First-principles data

r²SCAN shifted to the HSE06 gap run on CaTiIrO6 in P-31c finished: calculated offset of the absorption onset above the band gap = 0.11 eV, direct absorption onset at α = 10 μm⁻¹ = 2.25 eV, direct contribution to the absorption coefficient at 589 nm = 0.96 per μm, ideal solar conversion efficiency of a 0.5 micron thick PV cell without phonon-assisted absorption = 19.9 %
r²SCAN+rVV10 shifted to the HSE06 gap run on Na3TlAs2 in Ibam finished: calculated offset of the absorption onset above the band gap = 0.22 eV, direct absorption onset at α = 10 μm⁻¹ = 2.19 eV, direct contribution to the absorption coefficient at 589 nm = 3.8 per μm, ideal solar conversion efficiency of a 0.5 micron thick PV cell without phonon-assisted absorption = 25.1 %
r²SCAN shifted to the HSE06 gap run on Ba4MnN4 in P-1 finished: calculated offset of the absorption onset above the band gap = 0.19 eV, direct absorption onset at α = 10 μm⁻¹ = 0.74 eV, direct contribution to the absorption coefficient at 589 nm = 20 per μm, ideal solar conversion efficiency of a 0.5 micron thick PV cell without phonon-assisted absorption = 12.6 %
r²SCAN shifted to the HSE06 gap run on CuIn5S8 in C2 finished: calculated offset of the absorption onset above the band gap = 0.08 eV, direct absorption onset at α = 10 μm⁻¹ = 2.87 eV, direct contribution to the absorption coefficient at 589 nm = 3.2 per μm, ideal solar conversion efficiency of a 0.5 micron thick PV cell without phonon-assisted absorption = 29.1 %
r²SCAN+rVV10 shifted to the HSE06 gap run on TlCeP2Se6 in P2_1/c finished: calculated offset of the absorption onset above the band gap = 0.67 eV, direct absorption onset at α = 10 μm⁻¹ = 3.97 eV, direct contribution to the absorption coefficient at 589 nm = 0.00 per μm, ideal solar conversion efficiency of a 0.5 micron thick PV cell without phonon-assisted absorption = 3.4 %
r²SCAN+rVV10 shifted to the HSE06 gap run on C4H8Br4STe in P-1 finished: calculated offset of the absorption onset above the band gap = 0.03 eV, direct absorption onset at α = 10 μm⁻¹ = 2.86 eV, direct contribution to the absorption coefficient at 589 nm = 0.00 per μm, ideal solar conversion efficiency of a 0.5 micron thick PV cell without phonon-assisted absorption = 8.4 %
r²SCAN shifted to the HSE06 gap + spin-orbit coupling run on Rb2Cd2Po2S in C2/m finished: calculated offset of the absorption onset above the band gap = 0.14 eV, direct absorption onset at α = 10 μm⁻¹ = 2.00 eV, direct contribution to the absorption coefficient at 589 nm = 11 per μm, ideal solar conversion efficiency of a 0.5 micron thick PV cell without phonon-assisted absorption = 29.9 %
r²SCAN+rVV10 shifted to the HSE06 gap run on LiVCl2F4 in I4/mmm finished: calculated offset of the absorption onset above the band gap = 0.00 eV, direct absorption onset at α = 10 μm⁻¹ = 2.34 eV, direct contribution to the absorption coefficient at 589 nm = 0.00 per μm, ideal solar conversion efficiency of a 0.5 micron thick PV cell without phonon-assisted absorption = 16.7 %
r²SCAN+rVV10 shifted to the HSE06 gap run on Pb3Se2Cl2 in C2/m finished: calculated offset of the absorption onset above the band gap = 0.06 eV, direct absorption onset at α = 10 μm⁻¹ = 2.53 eV, direct contribution to the absorption coefficient at 589 nm = 1.8 per μm, ideal solar conversion efficiency of a 0.5 micron thick PV cell without phonon-assisted absorption = 23.2 %
r²SCAN+rVV10 shifted to the HSE06 gap run on PbSiSe3 in C2/m finished: calculated offset of the absorption onset above the band gap = 0.70 eV, direct absorption onset at α = 10 μm⁻¹ = 3.10 eV, direct contribution to the absorption coefficient at 589 nm = 0.00 per μm, ideal solar conversion efficiency of a 0.5 micron thick PV cell without phonon-assisted absorption = 6.1 %
r²SCAN+U shifted to the HSE06 gap run on LiMn4O8 in P2_12_12_1 finished: calculated offset of the absorption onset above the band gap = 0.06 eV, direct absorption onset at α = 10 μm⁻¹ = 2.85 eV, direct contribution to the absorption coefficient at 589 nm = 0.00 per μm, ideal solar conversion efficiency of a 0.5 micron thick PV cell without phonon-assisted absorption = 9.5 %
r²SCAN+rVV10 shifted to the HSE06 gap run on VS2I2 in P-1 finished: calculated offset of the absorption onset above the band gap = 0.11 eV, direct absorption onset at α = 10 μm⁻¹ = 2.52 eV, direct contribution to the absorption coefficient at 589 nm = 0.00 per μm, ideal solar conversion efficiency of a 0.5 micron thick PV cell without phonon-assisted absorption = 17.6 %
r²SCAN+rVV10 shifted to the HSE06 gap run on Li3Pm2DyTe6 in C2/m (remark: 4f levels left out) finished: calculated offset of the absorption onset above the band gap = 1.27 eV, direct absorption onset at α = 10 μm⁻¹ = 2.73 eV, direct contribution to the absorption coefficient at 589 nm = 0.00 per μm, ideal solar conversion efficiency of a 0.5 micron thick PV cell without phonon-assisted absorption = 5.0 %
r²SCAN+U+rVV10 shifted to the HSE06 gap run on NaTlFe2I8 in C2/m finished: calculated offset of the absorption onset above the band gap = 0.10 eV, direct absorption onset at α = 10 μm⁻¹ = 2.28 eV, direct contribution to the absorption coefficient at 589 nm = 0.22 per μm, ideal solar conversion efficiency of a 0.5 micron thick PV cell without phonon-assisted absorption = 19.0 %
r²SCAN+rVV10 shifted to the HSE06 gap run on BaOsO4I in C2/m finished: calculated offset of the absorption onset above the band gap = 0.02 eV, direct absorption onset at α = 10 μm⁻¹ = 2.27 eV, direct contribution to the absorption coefficient at 589 nm = 1.2 per μm, ideal solar conversion efficiency of a 0.5 micron thick PV cell without phonon-assisted absorption = 23.3 %
r²SCAN+rVV10 shifted to the HSE06 gap run on CsBaPSe4 in P2_1/m finished: calculated offset of the absorption onset above the band gap = 0.37 eV, direct absorption onset at α = 10 μm⁻¹ = 3.51 eV, direct contribution to the absorption coefficient at 589 nm = 0.00 per μm, ideal solar conversion efficiency of a 0.5 micron thick PV cell without phonon-assisted absorption = 8.6 %
r²SCAN+U+rVV10 shifted to the HSE06 gap run on Cr3SeI4Cl3 in P3m1 finished: calculated offset of the absorption onset above the band gap = 0.29 eV, direct absorption onset at α = 10 μm⁻¹ = 2.34 eV, direct contribution to the absorption coefficient at 589 nm = 4.1 per μm, ideal solar conversion efficiency of a 0.5 micron thick PV cell without phonon-assisted absorption = 19.1 %
r²SCAN shifted to the HSE06 gap + spin-orbit coupling run on Tl2PbGeS4 in P2_1/c finished: calculated offset of the absorption onset above the band gap = 0.14 eV, direct absorption onset at α = 10 μm⁻¹ = 2.63 eV, direct contribution to the absorption coefficient at 589 nm = 0.00 per μm, ideal solar conversion efficiency of a 0.5 micron thick PV cell without phonon-assisted absorption = 16.3 %
r²SCAN shifted to the HSE06 gap run on Ca2FeN2 in Pnma finished: calculated offset of the absorption onset above the band gap = 0.22 eV, direct absorption onset at α = 10 μm⁻¹ = 2.28 eV, direct contribution to the absorption coefficient at 589 nm = 5.5 per μm, ideal solar conversion efficiency of a 0.5 micron thick PV cell without phonon-assisted absorption = 21.8 %
r²SCAN+rVV10 shifted to the HSE06 gap run on AlTeI in C2/m finished: calculated offset of the absorption onset above the band gap = 0.35 eV, direct absorption onset at α = 10 μm⁻¹ = 3.85 eV, direct contribution to the absorption coefficient at 589 nm = 0.00 per μm, ideal solar conversion efficiency of a 0.5 micron thick PV cell without phonon-assisted absorption = 5.7 %
r²SCAN+rVV10 shifted to the HSE06 gap run on BiCuPdTe3 in P212121 finished: calculated offset of the absorption onset above the band gap = 0.27 eV, direct absorption onset at α = 10 μm⁻¹ = 1.02 eV, direct contribution to the absorption coefficient at 589 nm = 78 per μm, ideal solar conversion efficiency of a 0.5 micron thick PV cell without phonon-assisted absorption = 17.9 %
r²SCAN+rVV10 shifted to the HSE06 gap run on Ca2Ag3Cl8 in C2/m finished: calculated offset of the absorption onset above the band gap = 0.01 eV, direct absorption onset at α = 10 μm⁻¹ = 0.65 eV, direct contribution to the absorption coefficient at 589 nm = 9.9 per μm, ideal solar conversion efficiency of a 0.5 micron thick PV cell without phonon-assisted absorption = 18.5 %
r²SCAN shifted to the HSE06 gap run on BaCeCrN4 in P2_1/m finished: calculated offset of the absorption onset above the band gap = 0.06 eV, direct absorption onset at α = 10 μm⁻¹ = 2.45 eV, direct contribution to the absorption coefficient at 589 nm = 0.00 per μm, ideal solar conversion efficiency of a 0.5 micron thick PV cell without phonon-assisted absorption = 14.5 %
r²SCAN+U shifted to the HSE06 gap run on Li2CrTiO4 in Pnma finished: calculated offset of the absorption onset above the band gap = 0.36 eV, direct absorption onset at α = 10 μm⁻¹ = 2.37 eV, direct contribution to the absorption coefficient at 589 nm = 0.057 per μm, ideal solar conversion efficiency of a 0.5 micron thick PV cell without phonon-assisted absorption = 15.5 %